Calculated properties

Task: estimate the rev-vdW-DF2//r2SCAN+rVV10 result for the etch step (*O)2SiF2 + HF(g) + NH3(g) → (*O)SiF3 + *OH + NH3(g) (HF breaking the Si-O back bond, with NH3 as the proton's relay; once the site has reacted with 1 HF) on amorphous SiO2 surface bearing 4.1 OH per square nanometre (Si site with initial d(Si–F) = 1.57, 1.58 Å and d(Si–O) = 1.59, 1.61 Å, 1.45 nm² supercell) (remark: not checked against measurements; a proton is already shared or passed in the adsorbed state; one patch of a glass that a learned potential made; one site of one small amorphous model; the surface is metastable, as it has a lower form).
Answer: ΔE_co-ads of the two molecules prior to reaction (negative means binding) -1.80 eV

Task: estimate the r2SCAN+rVV10 result for the etch step (*GeH)(*Si)2Si(OH) + HF(g) + HF(g) → (*GeH)(*Si)SiF(OH) + *SiH + HF(g) (HF breaking the Si-Si back bond, with a second HF as the proton's relay) on Si0.5Ge0.5(100) with Si–OH and Ge–H on every dimer, alternating between the two sides of the row (Si site with initial bond lengths Si–O 1.66 Å, Si–Si 2.35 and 2.36 Å, Si–Ge 2.47 Å, cleavage of the 2.35 Å bond, 1.22 nm² surface cell) (remark: not checked against measurements; one random arrangement of the alloy).
Answer: pre-reaction coadsorption energy of the two molecules (negative values indicate binding) -1.44 eV, reaction energy from separated reactants to separated products -0.69 eV, energy of the separated products relative to the separated reactants for the best site found -1.09 eV and E(adsorbed products) − E(separated reactants) -1.25 eV